Simulation summary

compound  symmetry  case  method  mean density of states in a window of roughly ±0.2 eV centred on E_F [states/eV per atom]  Fermi velocity averaged over the Fermi surface [10⁵ m/s]
PtTi  Pm-3m  with the lattice vectors of NiTi  RPBE  1.252  4.507